According to PBEsol on rescaled r²SCAN geometries, the Mg-N pair (Mg on Cu's site and interstitial N) in cubic Cu [Fm-3m] (separated by 2.00 Å, 4 host atoms adjacent to both, 5 Cu around N, 108-site supercell) (remark: not checked against measurements) has a binding energy (positive for attraction) of 0.339 eV. According to ωB97X-D3(BJ), gaseous Fe(PF3)3 (name: tris(trifluorophosphine)iron) has an iron–phosphorus distance (centre to ligand) of 2.115 Å and a P–Fe–P valence angle of 99 degrees. According to LAK + Boltzmann transport with a constant mean free path, Cu2SnTe3 [Imm2] (r2SCAN structure, axes a < c < b) (remark: the same calculation in r2SCAN missed its lab check; without dispersion, so weakly bound layers or chains may lie too far apart; its Fermi surface is small, so slight doping could change this greatly; it has a gap, or nearly one, in some functional, so may be no metal; so anisotropic that a polycrystal's value can lie far from the mean) has a single-band carrier concentration at 295 K from the absolute value of the mean RH of 0.0379 ×10²² cm⁻³ and a Hall mobility μH at 295 K per nanometer of mean free path of 3.66 cm2/V·s. According to harmonic transition-state theory on RPBE//rev-vdW-DF2, SiCl2N(C(CH3)(NCH3))(CH3)* + Cl* formation from SiCl3N(C(CH3)(NCH3))(CH3)* on (100)-oriented, Co/Si-terminated CoSi (remark: a lower, chelated state may have been missed; DFT didn't follow the whole path; the reactant is unbound in this method, so this means little) has a log10(kf/s⁻¹) at 200 °C of 8.3, a log10(kf/s⁻¹) at 300 °C of 8.9 and a log10(kf/s⁻¹) at 400 °C of 9.4.